Calculations on ordered ZnTe0.75S0.25 [P-43m] with GGA-PBE yield a maximum phonon frequency at Γ (simulation cell) of 240.9 1/cm and a mixing enthalpy with respect to F-43m ZnTe and F-43m ZnS of 42.75 meV atom⁻¹.
Calculations on ordered Al0.25Ga0.75P0.5As0.5 [R3m] with PET-OMat-S (machine-learned potential) yield a maximum phonon frequency at Γ (simulation cell) of 423.4 1/cm.
With GGA-PBEsol, we obtain for CuAu-I Al0.5Ga0.5As a maximum phonon frequency at Γ (simulation cell) of 367.9 1/cm and a mixing enthalpy with respect to F-43m GaAs and F-43m AlAs of 4.309 meV atom⁻¹.
With GGA-PBE, we obtain for ordered Mg0.75Zn0.25Te [P-43m] a maximum phonon frequency at Γ (simulation cell) of 265.1 1/cm and a mixing enthalpy with respect to F-43m MgTe and F-43m ZnTe of 11.23 meV atom⁻¹.
With MEAM (force field), we obtain for C3Si5 [P-43m] a maximum phonon frequency at Γ (simulation cell) of 997.1 1/cm and a ΔE_mix vs. Fd-3m Si and Fd-3m C of 50.33 meV atom⁻¹.
With MACE-MPA-0 (machine-learned potential), we obtain for Ag2InMg3Sr2 [I4mm] a maximum phonon frequency at Γ (simulation cell) of 204.1 1/cm.
With GGA-PBEsol, we obtain for ordered ZnTe0.5S0.5 [P-4m2] a maximum phonon frequency at Γ (simulation cell) of 296.4 1/cm and a mixing enthalpy with respect to F-43m ZnTe and F-43m ZnS of 62.32 meV atom⁻¹.
With r²SCAN, we obtain for ordered Cs0.5Rb0.5Ti2CP [I4mm] a maximum phonon frequency at Γ (simulation cell) of 607.0 1/cm and a mixing enthalpy with respect to P4mm RbTi2CP and P4mm CsTi2CP of 4.147 meV atom⁻¹.
Calculations on CsMgBr3 [P63/mmc] with GGA-PBE yield a maximum phonon frequency at Γ (simulation cell) of 336.8 1/cm.
With PET-OMAD-S (machine-learned potential), we obtain for NaNbO3 [R3c] a maximum phonon frequency at Γ (simulation cell) of 888.2 1/cm.
With GGA-PBEsol, we obtain for BrCaCl5Rb2Sn [Amm2] a maximum phonon frequency at Γ (simulation cell) of 250.2 1/cm and a directionally averaged hole effective mass (harmonic mean) of 0.422 m_0.
With r²SCAN, we obtain for ordered Ta0.5Nb0.5P [Pc] a maximum phonon frequency at Γ (simulation cell) of 404.7 1/cm and a mixing enthalpy with respect to I41md NbP and I41md TaP of -1.084 meV atom⁻¹.
With PET-OMat-S (machine-learned potential), we obtain for K2WBrCl5 [I4mm] a maximum phonon frequency at Γ (simulation cell) of 326.6 1/cm.
Calculations on ordered CaZr0.5Ti0.5O3 [Fm-3m] with GGA-PBEsol yield a maximum phonon frequency at Γ (simulation cell) of 886.6 1/cm.
With GGA-PBE, we obtain for ordered Ba0.5Sr0.5TiO3 [Fm-3m] a maximum phonon frequency at Γ (simulation cell) of 749.5 1/cm.
With GGA-PBEsol, we obtain for O2SSeTh2 [P4mm] a maximum phonon frequency at Γ (simulation cell) of 501.2 1/cm and a mixing enthalpy with respect to P4/nmm ThOSe and P4/nmm ThOS of 10.94 meV atom⁻¹.
Calculations on Fe4GeO8Zn [F-43m] with CHGNet 0.3.0 (machine-learned potential) yield a maximum phonon frequency at Γ (simulation cell) of 925.7 1/cm and a mixing enthalpy with respect to Fd-3m GeFe2O4 and Fd-3m ZnFe2O4 of 30.31 meV atom⁻¹.
Calculations on rock-salt InN [Fm-3m] with GGA-PBEsol yield a maximum phonon frequency at Γ (simulation cell) of 468.6 1/cm.
Calculations on cubic antiperovskite AuORb3 with PW91 yield a maximum phonon frequency at Γ (simulation cell) of 157.8 1/cm.
Calculations on ordered CsCd0.5Hg0.5Br3 [P-3m1] with PET-MAD-S 1.6 (machine-learned potential) yield a maximum phonon frequency at Γ (simulation cell) of 170.5 1/cm.
Calculations on vacancy-ordered double perovskite Cl6Cs2Sn with GGA-PBEsol yield a maximum phonon frequency at Γ (simulation cell) of 293.7 1/cm.
Calculations on Nb3S4Te4W [R3m] with PBE+D3(BJ) yield a maximum phonon frequency at Γ (simulation cell) of 358.2 1/cm.
With r²SCAN, we obtain for an atomically thin sheet of Ga6SSe2Te3 a maximum phonon frequency at Γ (simulation cell) of 300.6 1/cm.
With SevenNet-l3i5 (machine-learned potential), we obtain for Ca2GeN4Ti [I-4] a maximum phonon frequency at Γ (simulation cell) of 739.9 1/cm.